DFT results

Compound  Space group  System  Method  Remark  Result
methyl-terminated OSG (SiCOH) with Me/Si = 1.0 (Si22C22O33H66 cell)  -  reaction Si-CH3 + HCl → Si-Cl + CH4 of one molecule with one Si-CH3 bond, at one 1.84 Å bond picked as typical, with the attacked Si bonded to 3 O and 1 C, and the leaving C to 3 H and 1 Si at angles of 109°, 112° and 112° to the bond  transition-state theory on r2SCAN+rVV10  not checked against measurements; the glass is a bond-switching model; no tunnelling or back reaction  log₁₀(k0/s⁻¹) at 900 °C, with the zero-point term absorbed into the prefactor k0 12.3
H-passivated Si(001)-(2×1) with rebonded SB step edges  -  reaction SiCl4(g) + H* → SiCl3* + HCl(g) (exchange with a surface group; the two bonds swap partners) at a surface Si atom that is rebonded to a step, 4.73 nm² cell  HSE06-D3(BJ)//r2SCAN+rVV10  not checked against measurements; a lower path may exist  Ea (relative to the adsorbed state) 1.95 eV; transition-state energy relative to the separated reactants 1.45 eV; reverse activation barrier measured from the adsorbed final state 1.62 eV; Ea,overall incl. desorption (largest energy increase from any state to a later one) 1.95 eV
Ru_4/1T-HfS2 (monolayer)  -  lowest form found, unreacted with the surface  HSE06+D3(BJ)//r2SCAN+rVV10  the same calculation in r2SCAN+rVV10 missed its lab check; rests on an intact structure that is metastable against reacting with the surface; the flat form isn't level  per-atom dissociation energy of the supported cluster into isolated adatoms -0.01 eV; average binding energy per atom of the supported cluster, free-atom reference (positive = bound) 4.24 eV
thermal ALD of Ni2Si on Ni-terminated δ-Ni2Si(100) (axes b < a < c) from Ni(CH2CHCH2)2, then SiHCl3, then H2  -  doses: 10 Pa for 2 s then 100 Pa for 10 s then 100 Pa for 10 s, with 5 s purges  a mean-field microkinetic model on r2SCAN+rVV10//rev-vdW-DF2 (worse than guessing on published processes)  this model missed its lab check; growth from the precursor alone may be false; the precursor already loosens a ligand as it lands; the model has no sink for the precursor's carbon, so any that stays limits growth; unlimited, CVD-like growth from an endless supply of gas, off the film's composition, with solid C favoured; the outcome rests on a by-product's vapour pressure, which is very unsure  net Ni GPC at 400 °C 24000 atoms/nm²; net Si GPC at 400 °C 340 atoms/nm²
the gas-phase dissociative electron attachment e⁻ + Ti(NH2)(NMe2) → Ti(NH2)⁻ + NMe2  -  -  ωB97M-V//ωB97X-D3(BJ)  not checked against measurements; a structure keeps a stray imaginary mode  thermodynamic threshold (T = 0 K) 2.74 eV
gaseous TaF4(OSiMe3)  -  name: tetrafluoro(trimethylsiloxo)tantalum  ωB97M-V//ωB97X-D3(BJ)  -  cation relaxation energy (E_rearranged − E_neutral geometry) -1.43 eV
gas-phase dissociative electron attachment e⁻ + SiCpF3 → SiF3⁻ + Cp  -  -  ωB97M-V//ωB97X-D3(BJ)  not checked against measurements  thermodynamic threshold (T = 0 K) 0.99 eV
gaseous IrBr  -  -  PBE0-D3(BJ)  spin-orbit coupling is treated only roughly  broken-symmetry singlet–triplet energy difference, E(BS singlet) − E(triplet) 32.0 kJ/mol
homogeneous gas reaction in which MoO2Br2 and AlH3 swap ligands to yield MoH(O)2Br and AlH2Br  -  -  r2SCAN-D4//ωB97X-D3(BJ)  not checked against measurements  enthalpy change of the reaction at 298 K -20.4 kJ/mol
amorphous In-Ga-Zn oxide (In:Ga:Zn = 1:3:6)  -  O atom (bonded to 1 In and 3 Zn; 3.16 Å from the defect) at an O vacancy (charge 0; the missing O was bonded to 1 In and 2 Zn; nearest metals Zn at 1.6 Å, Zn at 1.7 Å, In at 1.9 Å, Zn at 3.0 Å and Zn at 3.0 Å)  r2SCAN  such values missed their lab check; a learned potential made the glass  ¹⁷O quadrupole coupling C_Q (eQV_zz/h) 1.46 MHz; electric field gradient asymmetry parameter 0.80
benzotriazole adsorbed on α-quartz SiO2(0001) with 9.7 geminal silanols per nm²  -  coverage 0.70 per nm², intact  r2SCAN+rVV10  -  substrate deformation energy E_def,sub 0.53 eV; E_def(adsorbate) 0.03 eV; interaction energy between the distorted adsorbate and distorted surface -1.39 eV; adsorption energy contribution from nonlocal vdW correlation -0.34 eV
hexagonal GaN  -  Pt incorporated on the Ga sublattice, charge 0, spin 3/2, about C3v symmetry, nucleus: N with 3 Ga at 1.93 to 1.94 Å and 1 Pt at 2.10 Å, 2.1 Å from the atom with the most spin, mean of 4 alike  r2SCAN on HSE06 geometries  -  CQ(¹⁴N) 1.15 MHz; Voronoi spin population of the atom 0.296 electrons
amorphous multicomponent oxide with In, Ga and Zn cations in a mole ratio of 5:1:3  -  In atom (neighbours O at 2.08, 2.09, 2.11, 2.22 and 2.34 Å; nearest metal Ga at 3.13 Å; 2.48 Å from the defect) at an O vacancy (charge +1; the missing O was bonded to 3 In and 1 Zn; nearest metals Zn at 1.8 Å, In at 2.2 Å, In at 2.3 Å, In at 2.5 Å and In at 3.6 Å)  HSE06 on r2SCAN geometries  not checked against measurements; a learned potential made the glass; it may ionize in a larger cell; this method's Ga and In couplings were 30 to 70% too small in two measured radicals; the isotropic part lacks core polarization; this form is never the stable one in HSE06  a_iso(¹¹⁵In) 123 MHz; principal hyperfine parameter Aii of ¹¹⁵In (smallest in magnitude) 120 MHz; principal hyperfine parameter Aii of ¹¹⁵In (second largest in magnitude) 120 MHz; ¹¹⁵In A-tensor principal value (largest by absolute value) 129 MHz
bare C54-TiSi2(001)  -  N atom (bonded to 2 C and Si, and to Ti of the surface; one of 2 alike) of intact adsorbed SiH2(NEt2)2, coverage 0.64 per nm²  RPBE ΔSCF on r2SCAN+rVV10 geometries  not checked against measurements; the thin slab distorts; the surface is metastable, as it has a lower form; partly dissociated, with a bond stretched by over 18%  core-level N 1s binding-energy shift (relative to N bonded to 2 C and Si in gaseous SiH2(NEt2)2, after adding the adsorbate-free surface's work function) -1.58 eV
perovskite SrTiO3 with 1 Ti replaced by Zr in a supercell of 4 formula units  -  (001) film clamped to the lattice of LaNiO3, space group P4, pseudocubic axes a ≤ b  PBEsol on r2SCAN+rVV10 geometries  this method missed its lab check; for one orientation of the dopants  optical dielectric constant ε_opt (E ∥ a) 5.74; high-frequency relative permittivity ε∞ in the b direction 5.74; high-frequency relative permittivity parallel to the c axis 5.27
a free-standing (112) film of 8 cation layers cut from tetragonal (P42/nmc) HfO2  -  indexed on a 3.6 × 3.6 × 5.2 Å cell, with 4 H2O taken up on each face per 36 Å² cell  r2SCAN+rVV10  not checked against measurements; it may have no barrier to the lower form; some molecules are loosely bound and turn easily; sensitive to the arrangement of H; only metastable; the k-mesh can miss a band edge  E_vac − E_VBM averaged over both surfaces 6.39 eV; EA (average of both surfaces) 0.94 eV; theoretical energy band gap (counting any surface states) 5.45 eV
OSG (SiCOH) with two methyl groups per three Si atoms (modeled as Si27C18O45H54)  -  reaction Si-CH3 + H2O → Si-OH + CH4 of one molecule with one Si-CH3 bond, at one 1.84 Å bond picked as typical, with the attacked Si bonded to 3 O and 1 C, and the leaving C to 3 H and 1 Si at angles of 110°, 111° and 111° to the bond  r2SCAN+rVV10  this method missed its lab check on reaction energies; the glass is a bond-switching model  reaction free energy ΔG (T = 25 °C, p = 1 bar for each gas, byproduct desorbed into the gas) -1.07 eV; reaction free energy ΔG (T = 400 °C, p = 1 bar for each gas, byproduct desorbed into the gas) -0.99 eV; reaction free energy ΔG (T = 900 °C, p = 1 bar for each gas, byproduct desorbed into the gas) -0.86 eV
Cl segregated at the Σ3 (111)[1-10] symmetric tilt grain boundary in fcc Rh  -  one solute atom per 0.75 nm²  PBEsol  the same calculation in r2SCAN missed its lab check  minimum segregation energy over all sites, relative to a substitutional site in bulk Rh (negative if bound) -0.11 eV
layered hexagonal AlN (layers constrained to be planar) with 16.7% of the cations replaced by Sc atoms that fill adjacent basal planes one after another  -  stress-free, Al40Sc8N48 cell  r2SCAN+rVV10  -  mean net Bader charge of Al 2.52 e; mean net Bader charge of Sc 1.87 e; mean net Bader charge of N -2.41 e
HfZrO4  Cmmm  W on Zr's site, with the pure elements as reservoirs  HSE06  a hybrid suits this metal reservoir poorly; not checked against measurements  energy of defect formation with the Fermi level at the gap centre 4.61 eV; energetically most favorable charge state, Fermi level halfway between VBM and CBM 2 e; defect formation energy at the valence band maximum (q = +2) -0.71 eV; defect formation energy at the valence band maximum (q = +1) 2.31 eV; defect formation energy at the valence band maximum (q = 0) 5.94 eV; defect formation energy at the valence band maximum (q = -1) 10.10 eV
one Zn atom in Cu(111) (substitutional site, top surface layer)  -  -  rev-vdW-DF2  this method missed its lab check on pure metals  Zn_Cu defect formation energy with chemical potentials from solid Zn and solid Cu -0.47 eV; segregation energy E_seg with respect to the same type of site at a depth of 4.1 Å (negative if this site is favoured) -0.26 eV
rhombohedral aluminum oxide (Al2O3)  R-3c  slip by 1/3[2-1-10] on the (01-12) plane, between atomic planes 1.35 Å apart  HSE06 on r2SCAN geometries  not checked against measurements; a relaxation didn't converge; the crystal came apart on this path, so it's no barrier to slip  unstable SFE with out-of-plane relaxation only 4431 mJ/m²
BCl3/Ni(111), clean surface  -  coverage 1.20 per nm², intact  r2SCAN+rVV10  at best metastable, as a reacted form is lower in r2SCAN+rVV10  net Bader charge of the adsorbate -0.61 e; work function shift upon adsorption -0.20 eV; unsigned net spin moment of the adsorbate by Hirshfeld population analysis 0.08 Bohr magnetons
the aqueous reaction CH3C(O)OOH + SiF2(SiH3)2 → CH3COOH + SiF2(SiH3)(OSiH3)  -  undissociated molecules at 1 mol/L in pure water, no explicit solvent  ωB97M-V/SMD//B3LYP-D4  checked against only a few measurements  change in Gibbs energy on reaction at 25 °C -553.1 kJ/mol; Eel(products) − Eel(reactants) -560.1 kJ/mol
AlBr* on Al/Sc-terminated Al3Sc(111)  -  -  RPBE//rev-vdW-DF2  the same calculation in rev-vdW-DF2 missed its lab check on binding energies  ΔG_ads (harmonic approximation, 200 °C, 10 Pa) -0.61 eV; ΔG_ads (harmonic approximation, 300 °C, 10 Pa) -0.37 eV; ΔG_ads (harmonic approximation, 400 °C, 10 Pa) -0.13 eV
Pca2_1 Hf0.5Zr0.5O2:(Y,Gd) with 6.25% Y and 6.25% Gd on the cation sublattice and 3.12% charge-compensating V_O on the O sublattice  -  stress-free, one quasi-random Hf14Zr14Y2Gd2O62 cell  r2SCAN+rVV10  -  mean net Bader charge of Y 2.25 e; mean net Bader charge of Hf 2.72 e; mean net Bader charge of Zr 2.68 e; mean net Bader charge of Gd 2.20 e; mean net Bader charge of O -1.36 e
Al  Fm-3m  in tension along [100], other stresses relaxed  r2SCAN  past the first instability in r2SCAN  true stress σ at a tensile strain of 35% 15.2 GPa; true stress σ at a tensile strain of 37.5% 14.9 GPa
SiH3* → SiH2* + H* on the Si-terminated Mo3Si(110) surface  -  -  optB88-vdW//rev-vdW-DF2  not checked against measurements  reaction energy with each species adsorbed separately 0.10 eV
cubic ZnTe  -  P incorporated on the Zn sublattice  DD-RSH-CAM  -  zero-phonon line energy E_ZPL for capture of an electron by the defect with charge +1 1.48 eV; E_rel (e⁻ capture at q = +1) 0.87 eV; ⟨ħω⟩ (e⁻ capture, initial q = +1) 22 meV; lower-bound estimate of the Huang–Rhys parameter S for electron trapping in charge state +1 39.9; classical NMP barrier (e⁻ capture, initial charge state +1) 0.11 eV; emission peak energy for radiative electron capture in charge state +1 0.61 eV
dissociation of adsorbed HCOOH into adsorbed HCOO and H on CH2CHCH2-precovered Mo(110) (2.7 CH2CHCH2 per nm²)  -  1.12 nm² cell  harmonic transition-state theory on r2SCAN+rVV10//rev-vdW-DF2  the same calculation in rev-vdW-DF2 missed its lab check on clean surfaces' barriers; the barrier may be too high, as the path starts above the reactants' lowest state; any barrier to entering the layer is left out  log10 of the reactive sticking probability at 300 °C, assuming no blocking by the layer 0.0
fragmentation of surface-bound Mo(CO)4 into surface-bound Mo(CO)3 and CO on the (001) face of beta-Mo2N terminated by molybdenum and nitrogen  -  -  harmonic transition-state theory on r2SCAN+rVV10//rev-vdW-DF2  the same calculation in rev-vdW-DF2 missed its lab check on barriers; the saddle has no imaginary mode on a rigid slab  log₁₀(k_−1/s⁻¹), reverse step, per site with θ = 1 for each reacting adsorbate, T = 300 °C 7.6
InGaZnO4 (amorphous, low density, 4.75 g/cm³)  -  O atom (bonded to 2 Ga; to 2 Ga and 1 Zn without the defect; 2.41 Å from the defect) at an O vacancy holding one H (charge -1; as H on metal; the missing O was bonded to 1 In, 2 Ga and 1 Zn; nearest metals Ga at 1.9 Å, Ga at 2.2 Å, In at 2.3 Å, Ga at 2.9 Å and Zn at 3.0 Å)  HSE06 on r2SCAN geometries  such values missed their lab check; a learned potential made the glass; metals trap two of the electrons, and in HSE06 such forms are almost never as stable as charge +1  ¹⁷O quadrupole coupling C_Q (eQV_zz/h) -5.82 MHz